DFT results

compound	space group	system	method	remark	result
Ge	Fd-3m	ISF lying in the (111) plane, ε⊥ = +3% (tension positive), energies as enthalpies at the resulting constant normal stress	HSE06 on r2SCAN geometries	not checked against measurements; the cell has little or no gap	fault energy per unit area 56.6 mJ/m²
Pt + O dissociation channel of the isolated PtO molecule	-	-	B2GP-PLYP-D3(BJ)//ωB97X-D3(BJ)	not checked against measurements; includes a large, rough spin-orbit shift; a ground state's spin is unsure	bond cleavage energy at 0 K 4.08 eV
amorphous SiO2 with 4.1 OH per nm²	-	reaction O-H* + HfCp(NMe2)3 → O-Hf(C5H5)(NMe2)2* + HNMe2 (HfCp(NMe2)3 = (cyclopentadienyl)tris(dimethylamido)hafnium) at a full inhibitor layer of trimethoxy(propyl)silane (bound by Si(nPr)(OMe)3 + H* → SiC5H13O2* + CH4O; 2.8 per nm²), 1.45 nm² cell	HSE06-D3(BJ)//r2SCAN+rVV10	not checked against measurements; a spectator ligand has slipped on or left its metal; one patch of a glass that a learned potential made; the slab has a lower form	reaction energy to the adsorbed products, relative to the separated reactants 2.44 eV
a-In2O3	-	O atom (bonded to 3 In at 2.02 to 2.19 Å), melt-quench model no. 3, without defects	LAK on r2SCAN geometries	such values missed their lab check; a learned potential made the glass	¹⁷O quadrupole coupling C_Q (eQV_zz/h) 4.63 MHz
Si0.5Ge0.5(100)-(2×1), with one H on each dimer atom, then modified (H replaced by F: 6.5 per nm²)	-	recoil ejection of SiF3 from the surface, kick along the outward normal to the group SiF3 as a whole, which has 1 Si-Ge bond to the surface and whose Si lies 0.98 Å below the highest atom, 1.22 nm² cell at 0 K, one trajectory after a recoil of 3.594 eV	r2SCAN molecular dynamics	-	z(20.82 fs) − z(0) for SiF3 0.57 angstrom; z(40.43 fs) − z(0) for SiF3 1.02 angstrom; z(69.85 fs) − z(0) for SiF3 1.54 angstrom; z(112.35 fs) − z(0) for SiF3 2.01 angstrom; z(184.27 fs) − z(0) for SiF3 2.52 angstrom
gaseous FeH2(CO)4⁺	-	quartet, rearranged, cation of: tetracarbonyldihydridoiron	ωB97M-V//ωB97X-D3(BJ)	a ground state's spin is unsure	relative electronic energy of the doublet state (quartet = 0) 0.13 eV
single interstitial Au atom in a-Ru50Ta50	-	relaxation started from the biggest holes in the network, averaged over sites	RPBE on r2SCAN geometries	not checked against measurements; a learned potential made the glass	solution energy with respect to elemental bulk Au 0.54 eV; solution energy at the transition state of the lowest-barrier hop (bulk Au reference) 1.88 eV
Al on Hf's site in a stack of monoclinic HfO2(010) between Pt(111) electrodes	-	3.1 Å from the electrode's outer plane at interface 1, in the monoclinic HfO2, at a site bonded to 7 O, 9.4×10¹³ per cm²	HSE06 hybrid DFT	one site in one model; the defect moves or rebonds away from this site; run without spin; only its sign was checked against measurements	electron barrier shift (positive for an increase in effective work function) 0.13 eV
decomposition of SiI2N(CH3)2* into N(CH3)2* + SiI2* on the Si-terminated (021) facet of TiSi2 in the C49 structure (cell axes a < c < b)	-	-	harmonic transition-state theory on r2SCAN+rVV10//rev-vdW-DF2	the same calculation in rev-vdW-DF2 missed its lab check on barriers; an adsorbate has partly split; the saddle has no imaginary mode on a rigid slab; further bonds break past the saddle	log10(k_rev/s⁻¹) at 300 °C, per site at unit coverages 7.3
InGaZnO4	P2/m	Pt on Ga's site, Ga and Zn ordered in rows, charge 0, spin 1/2, about Cs symmetry, nucleus: O with 2 Zn at 1.97 Å, 1 Ga at 2.02 Å and 1 Pt at 2.18 Å, 2.18 Å from the atom with the most spin	HSE06 hybrid DFT	-	isotropic ¹⁷O hyperfine constant A_iso -104 MHz; ¹⁷O anisotropic HFCC A_aniso (A∥ = A_iso + 2A_aniso) -38.4 MHz; nuclear quadrupole coupling constant of ¹⁷O -4.40 MHz; η_EFG 0.11; spin-up minus spin-down electron count in the atom's Voronoi cell 0.231 electrons; Ns↑ − Ns↓ in the atom's PAW sphere 0.014 electrons
Au3Ca5	I4/mcm	structure optimized with r2SCAN	HSE06 + Boltzmann transport with a constant mean free path	the same calculation in r2SCAN missed its lab check	Hall carrier concentration nH at 295 K (from the magnitude of the mean RH) 0.990 ×10²² cm⁻³; Hall mobility μH at 295 K per nanometer of mean free path 2.71 cm² V⁻¹ s⁻¹
L12 Al3Sc	Pm-3m	Zn on Sc's site	RPBE	not checked against measurements	isotropic elastic dipole (positive for lattice expansion) 0.1 eV